Q: What does rev-vdW-DF2//r2SCAN+rVV10 give for the removal of one surface atom as SiH(g) on H/Si$_{0.5}$Ge$_{0.5}$(100)-(2×1) (one H per dimer atom) + 6.5 O(ads) per nm² (lateral cell area of 1.23 nm²) (remark: not checked against measurements; a rebuilt layer, which a real surface needn't reach; an upper bound; one random arrangement of the alloy)?
A: The removal energy (at the easiest site found, with any ligands taken from the surface) is 6.06 eV.

Task: estimate the r2SCAN+rVV10 result for the removal of one surface atom as NH3(g) on AlN(0001) (0.75 ML NH$_2$ and 0.25 ML NH$_3$ filling the Al top sites) + 1.0 HF adsorbed per nm² (lateral cell area of 1.00 nm²) (remark: not checked against measurements; an upper bound; the polar slab has an unscreened field).
Answer: removal energy (at the easiest site found, with any ligands taken from the surface) 0.36 eV

Task: estimate the HSE06//r2SCAN+rVV10 result for the removal of one surface atom as H2O(g) on F-capped α-cristobalite SiO$_2$ (101) facet (4.9 F per nm² before adsorption) loaded with 2.5 adsorbed HF per nm² (lateral cell area of 1.63 nm²) (remark: not checked against measurements; a rebuilt layer, which a real surface needn't reach; an upper bound).
Answer: removal energy (at the easiest site found, with any ligands taken from the surface) 3.85 eV

Task: estimate the rev-vdW-DF2//r2SCAN+rVV10 result for the removal of one surface atom as TiCl4(g) on initially bare TiN(100), after replacing 2.8 N per nm² by 3 Cl each (lateral cell area of 0.71 nm²) (remark: not checked against measurements; a rebuilt layer, which a real surface needn't reach; an upper bound).
Answer: removal energy (at the easiest site found, with any ligands taken from the surface) 2.94 eV

Task: estimate the HSE06//r2SCAN+rVV10 result for the removal of one surface atom as SiH(g) on Si(111):H with one H per top Si (lateral cell area of 1.15 nm²) (remark: not checked against measurements; an upper bound).
Answer: removal energy (at the easiest site found, with any ligands taken from the surface) 6.96 eV

Task: estimate the r2SCAN+rVV10 result for the removal of one surface atom as H2O(g) on hydroxylated monoclinic HfO2(-111), with 2.3 terminal OH and 2.3 bridging OH per nm², after adsorbing 0.8 HCl per nm² (1.31 nm² cell) (remark: not checked against measurements; an upper bound).
Answer: removal energy (at the easiest site found, with any ligands taken from the surface) 1.49 eV

Task: estimate the HSE06//r2SCAN+rVV10 result for the removal of one surface atom as CH4(g) on 4H-SiC(0001), with one H on each top Si atom, after adsorbing 12.2 H per nm² (lateral cell area of 0.98 nm²) (remark: not checked against measurements; a rebuilt layer, which a real surface needn't reach; an upper bound; on the hexagonally stacked one of this polytype's two terraces).
Answer: removal energy (at the easiest site found, with any ligands taken from the surface) -0.21 eV

Q: What does RPBE//r2SCAN+rVV10 give for the removal of one surface atom as GeF4(g) on initially bare Ge(100), with buckled dimers (p(2×2)), after adsorbing 4.7 HF per nm² (1.28 nm² cell) (remark: not checked against measurements; a rebuilt layer, which a real surface needn't reach; an upper bound)?
A: The removal energy (at the easiest site found, with any ligands taken from the surface) is 1.56 eV.

Q: What does r2SCAN+rVV10 give for the removal of one surface atom as YCl3(g) on initially bare C-type (bixbyite) Y$_2$O$_3$(111) after HCl adsorption to a surface coverage of 6.2 per square nanometer (lateral cell area of 1.94 nm²) (remark: not checked against measurements; a rebuilt layer, which a real surface needn't reach; an upper bound)?
A: The removal energy (at the easiest site found, with any ligands taken from the surface) is 6.13 eV.

Q: What does rev-vdW-DF2//r2SCAN+rVV10 give for the removal of one surface atom as AlO(g) on O/Al(100) with 9.4 O atoms nm⁻² adsorbed on the originally clean surface (lateral cell area of 1.27 nm²) (remark: not checked against measurements; a rebuilt layer, which a real surface needn't reach; an upper bound)?
A: The removal energy (at the easiest site found, with any ligands taken from the surface) is 6.35 eV.

Q: What does rev-vdW-DF2//r2SCAN+rVV10 give for the removal of one surface atom as CuH(g) on initially bare Cu(100), after adsorbing 11.8 H per nm² (1.01 nm² cell) (remark: not checked against measurements; an upper bound)?
A: The removal energy (at the easiest site found, with any ligands taken from the surface) is 3.36 eV.

Task: estimate the HSE06//r2SCAN+rVV10 result for the removal of one surface atom as SH(g) on monolayer MoS$_2$ with 5.7 × 10¹⁴ cm⁻² of adsorbed hydrogen (lateral cell area of 1.40 nm²) (remark: not checked against measurements; an upper bound; this coverage is unstable against its neighbours, or a lower structure was missed).
Answer: removal energy (at the easiest site found, with any ligands taken from the surface) 0.12 eV

Task: estimate the r2SCAN+rVV10 result for the removal of one surface atom as CH4(g) on H adsorbed on clean diamond C(100)-2×1 with unbuckled dimers, 4.0 atoms/nm² (lateral cell area of 1.01 nm²) (remark: not checked against measurements; an upper bound; its electronic state is in doubt; r2SCAN+rVV10's magnetism here may be an artefact).
Answer: removal energy (at the easiest site found, with any ligands taken from the surface) 9.31 eV

Q: What does RPBE//r2SCAN+rVV10 give for the removal of one surface atom as H2O(g) on rearranged form of bare β-Ga2O3(010), after adsorbing 10.2 HBr per nm² (1.37 nm² cell) (remark: not checked against measurements; a rebuilt layer, which a real surface needn't reach; an upper bound)?
A: The removal energy (at the easiest site found, with any ligands taken from the surface) is 0.58 eV.

Q: What does r2SCAN+rVV10 give for the removal of one surface atom as AlCl3(g) on hydroxylated α-Al$_2$O$_3$(0001) (15.3 nm⁻² bridging OH) with 5.1 nm⁻² of the OH exchanged for Cl (lateral cell area of 1.37 nm²) (remark: not checked against measurements; a rebuilt layer, which a real surface needn't reach; an upper bound)?
A: The removal energy (at the easiest site found, with any ligands taken from the surface) is 2.83 eV.

Task: estimate the r2SCAN+rVV10 result for the removal of one surface atom as H2O(g) on structurally rearranged OH-functionalized amorphous InGaZnO$_4$ that has adsorbed 0.9 HCl molecules per square nanometer (lateral cell area of 1.16 nm²) (remark: not checked against measurements; a rebuilt layer, which a real surface needn't reach; an upper bound; one patch of a glass that a learned potential made).
Answer: removal energy (at the easiest site found, with any ligands taken from the surface) 1.15 eV

Task: estimate the r2SCAN+rVV10 result for the removal of one surface atom as Pt(g) on Br/Pt(111) with 3.7 Br atoms nm⁻² adsorbed on the originally clean surface (lateral cell area of 0.80 nm²) (remark: not checked against measurements; an upper bound).
Answer: removal energy (at the easiest site found, with any ligands taken from the surface) 6.46 eV

Q: What does RPBE//r2SCAN+rVV10 give for the removal of one surface atom as WO3(g) on O/W(110) with 14.2 O atoms nm⁻² adsorbed on the originally clean surface (lateral cell area of 0.85 nm²) (remark: not checked against measurements; an upper bound)?
A: The removal energy (at the easiest site found, with any ligands taken from the surface) is 6.94 eV.

Task: estimate the r2SCAN+rVV10 result for the removal of one surface atom as RuBr4(g) on Br/Ru(0001) with 7.9 Br atoms nm⁻² adsorbed on the originally clean surface (lateral cell area of 0.76 nm²) (remark: not checked against measurements; an upper bound).
Answer: removal energy (at the easiest site found, with any ligands taken from the surface) 8.70 eV

Task: estimate the r2SCAN+rVV10 result for the removal of one surface atom as H2O(g) on (101) surface of anatase TiO$_2$, initially clean, following adsorption of 7.8 HBr nm⁻² (lateral cell area of 1.16 nm²) (remark: not checked against measurements; a rebuilt layer, which a real surface needn't reach; an upper bound).
Answer: removal energy (at the easiest site found, with any ligands taken from the surface) 0.76 eV

Task: estimate the RPBE//r2SCAN+rVV10 result for the removal of one surface atom as ZnCl2(g) on wurtzite ZnO(0001) hydroxylated with 5.6 bridging OH per nm², after substitution of 1.8 OH per nm² by Cl (lateral cell area of 1.08 nm²) (remark: not checked against measurements; a rebuilt layer, which a real surface needn't reach; an upper bound; the polar slab has an unscreened field).
Answer: removal energy (at the easiest site found, with any ligands taken from the surface) 2.93 eV

Q: What does RPBE//r2SCAN+rVV10 give for the removal of one surface atom as AlF3(g) on F-adsorbed RuAl(110) (θ = 23.9 F/nm², initially adsorbate-free surface) (lateral cell area of 1.00 nm²) (remark: not checked against measurements; a rebuilt layer, which a real surface needn't reach; an upper bound; r2SCAN+rVV10's magnetism here may be an artefact)?
A: The removal energy (at the easiest site found, with any ligands taken from the surface) is 1.67 eV.

Task: estimate the rev-vdW-DF2//r2SCAN+rVV10 result for the removal of one surface atom as SiCl4(g) on (010)-oriented NiSi (Pnma axes, b shortest) with 7.1 chlorine atoms per square nanometer adsorbed on its previously bare surface (lateral cell area of 1.13 nm²) (remark: not checked against measurements; a rebuilt layer, which a real surface needn't reach; an upper bound; the starting surface has a lower form).
Answer: removal energy (at the easiest site found, with any ligands taken from the surface) 2.59 eV

Q: What does RPBE//r2SCAN+rVV10 give for the removal of one surface atom as Mo(g) on initially bare Mo(100), after adsorbing 1.3 F per nm² (0.79 nm² cell) (remark: not checked against measurements; a rebuilt layer, which a real surface needn't reach; an upper bound; r2SCAN+rVV10's magnetism here may be an artefact)?
A: The removal energy (at the easiest site found, with any ligands taken from the surface) is 5.84 eV.

Task: estimate the RPBE//r2SCAN+rVV10 result for the removal of one surface atom as H2O(g) on hydroxylated rutile SnO2(110), with 4.7 terminal OH and 4.7 bridging OH per nm², after adsorbing 0.8 HCl per nm² (lateral cell area of 1.29 nm²) (remark: not checked against measurements; an upper bound; sensitive to the slab's thickness).
Answer: removal energy (at the easiest site found, with any ligands taken from the surface) 0.32 eV